Calculations on ordered In0.75Al0.25P0.75Sb0.25 in Amm2 with r2SCAN yield a lattice constant a of 4.229 Å, a lattice constant b of 8.402 Å, a lattice constant c of 11.94 Å, a density of 4.587 g/cm³, a mean distance to the nearest neighbour of 2.498 Å and a mean distance from P to its 4 nearest neighbours of 2.546 Å.

With PBE, we obtain for CdGeNAs in P3m1 a lattice constant a of 3.802 Å and a lattice constant c of 6.421 Å.

Calculations on a substitutional Cl impurity at the Te site (site 1 of 3) in TiMoSeTe3 in P3m1 (16.7% Cl) with rev-vdW-DF2 yield a lattice constant a of 3.534 Å, a lattice constant c of 13.44 Å, a mean distance from the doped site to its 3 nearest neighbours of 2.588 Å and a change in volume per atom of -2.603 %.

With PBE, we obtain for a substitutional P impurity at the S site in ordered Cd0.5Hg0.5S0.5Te0.5 in R3m (1 in 7) a lattice constant a of 4.423 Å, a lattice constant c of 22.11 Å, a mean distance from the doped site to its 4 nearest neighbours of 2.509 Å and a change in volume per atom of -0.623 %.

Calculations on RuNiSi4 in C2/m with PBE yield a lattice constant a of 12.56 Å, a lattice constant b of 3.840 Å, a lattice constant c of 7.005 Å, a density of 5.370 g/cm³, a mean distance to the nearest neighbour of 2.345 Å and a β of the conventional cell of 95.21 °.

Calculations on ordered TaW0.5Mo0.5P2 in Amm2 with r2SCAN yield a lattice constant a of 3.276 Å, a lattice constant b of 6.485 Å and a lattice constant c of 11.37 Å.

With PBEsol, we obtain for a substitutional Pb impurity at the Ta site in TaNbC in P3m1 (25% Pb) a lattice constant a of 3.123 Å, a lattice constant c of 5.064 Å, a mean distance from the doped site to its 3 nearest neighbours of 2.560 Å and a change in volume per atom of 4.021 %.

Calculations on a substitutional Zn impurity at the Al site (site 2 of 2) in ordered In0.5Al0.5As in R3m (1 in 8) with PBEsol yield a lattice constant a of 4.144 Å, a lattice constant c of 40.94 Å, a mean distance from the doped site to its 4 nearest neighbours of 2.472 Å and a change in volume per atom of -0.461 %.

With PBEsol, we obtain for a substitutional C impurity at the N site in w-BN (1 in 18) a lattice constant a of 2.547 Å, a lattice constant c of 4.222 Å, a mean distance from the doped site to its 4 nearest neighbours of 1.580 Å and a change in volume per atom of 0.800 %.

With PBE, we obtain for a substitutional C impurity at the N site in NbMoN2 in P6_3/mmc (1 in 16) a lattice constant a of 2.895 Å, a lattice constant c of 11.56 Å, a mean distance from the doped site to its 6 nearest neighbours of 2.206 Å and a change in volume per atom of 0.249 %.

With r2SCAN, we obtain for a substitutional As impurity at the Si site in LaRu2Si2 in I4/mmm (1 in 10) a lattice constant a of 4.228 Å, a lattice constant c of 10.03 Å, a mean distance from the doped site to its 4 nearest neighbours of 2.433 Å and a change in volume per atom of 0.399 %.

With PBE+D3(BJ), we obtain for InGaSe2 in P3m1 a lattice constant a of 3.896 Å and a lattice constant c of 32.82 Å.

Calculations on Al substituting for Hf in MgHfN2 in I-42d (1 in 8) with PBE yield a lattice constant a of 4.823 Å, a lattice constant c of 9.620 Å, a mean distance from the doped site to its 4 nearest neighbours of 1.932 Å and a change in volume per atom of -1.832 %.

Calculations on substitutional Ni in Mn in Fm-3m (1 in 27) with PBEsol (remark: doubtful) yield a lattice constant a of 3.459 Å, a mean distance from the doped site to its 12 nearest neighbours of 2.457 Å and a change in volume per atom of -0.026 %.

With PBE+D3(BJ), we obtain for HfSnSe4 in P2/m a lattice constant a of 6.012 Å, a lattice constant b of 3.752 Å, a lattice constant c of 6.690 Å, a density of 6.749 g/cm³, a mean distance to the nearest neighbour of 2.686 Å and a β of the conventional cell of 91.52 °.

With r2SCAN, we obtain for Ca4InBi in P4mm a lattice constant a of 4.892 Å, a lattice constant c of 8.516 Å, a density of 3.945 g/cm³, a mean distance to the nearest neighbour of 3.244 Å and a mean distance from Ca to its 12 nearest neighbours of 3.689 Å.

Calculations on a substitutional In impurity at the Al site in AlGaO3 in P-1 (1 in 6) with PBEsol yield a lattice constant a of 3.040 Å, a lattice constant b of 5.798 Å, a lattice constant c of 6.276 Å, a mean distance from the doped site to its 4 nearest neighbours of 2.015 Å and a change in volume per atom of 3.259 %.

Calculations on ScGaAl2O6 in R3 with PBEsol yield a lattice constant a of 4.987 Å and a lattice constant c of 13.35 Å.

Calculations on a substitutional W impurity at the Hf site (site 1 of 2) in ordered Hf0.8Zr0.2C in R-3m (8.33% W) with PBE yield a lattice constant a of 3.278 Å, a lattice constant c of 40.15 Å, a mean distance from the doped site to its 6 nearest neighbours of 2.245 Å and a change in volume per atom of -1.512 %.

With PBEsol, we obtain for a (001) thin film of In (about 9 Å thick) a lattice constant a of 3.441 Å, a mean distance to the nearest neighbour of 3.266 Å and a height between the outermost atoms of 6.550 Å.

With PBE, we obtain for a substitutional Ge impurity at the Al site (next to 3 Ag and 9 Al) in CoAg2Al5 in P-3m1 (1 in 20) a lattice constant a of 2.877 Å, a lattice constant c of 17.58 Å, a mean distance from the doped site to its 12 nearest neighbours of 2.899 Å and a change in volume per atom of 0.518 %.

With PBEsol, we obtain for WN in P6_3/mmc a lattice constant a of 2.827 Å and a lattice constant c of 5.761 Å.

With PBE+D3(BJ), we obtain for Sn2GeS2Se4 in Cm a lattice constant a of 19.26 Å, a lattice constant b of 3.712 Å, a lattice constant c of 5.889 Å, a density of 5.443 g/cm³, a mean distance to the nearest neighbour of 2.585 Å and a β of the conventional cell of 90.49 °.

With PBE, we obtain for Mo substituting for V in orthorhombic CrVO4 in Cmcm (25% Mo) a lattice constant a of 5.638 Å, a lattice constant b of 8.419 Å, a lattice constant c of 6.139 Å, a mean distance from the doped site to its 4 nearest neighbours of 1.799 Å and a change in volume per atom of 2.305 %.